{"compound": "MnFeCo2", "space_group": "P4/mmm", "system": "dilute Zn impurity", "method": "r²SCAN", "Zn solution enthalpy [eV]": 0.24, "zinc solution energy E_sol at saturation [eV]": 0.32, "change in crystal volume on incorporating a single zinc impurity [Å^3]": 4.1}